When a surface Mo atom (bonded to 10 Mo, and to 2 C and Ru of the adsorbate; 0.1 Å below the adsorbate-free surface's top heavy atom) beside the adsorbed product of the step Ru(dmbd)(CO)3 → Ru(dmbd)(CO)2* + CO* (dmbd = 2,3-dimethylbutadiene) on Mo(110) (clean surface) (adsorbed at a surface density of 0.89 × 10¹⁴ per cm²) is calculated with r²SCAN+rVV10 (remark: the product may have lower forms), the shortest Mo–Mo bond length is 2.62 Å, the length of the longest molybdenum–molybdenum bond is 3.20 Å, the d_min(Mo_surf–C_ads) is 2.17 Å, the length of the longest molybdenum–carbon bond to the adsorbed species is 2.18 Å and the Mo–Ru bond length to the adsorbate is 2.71 Å.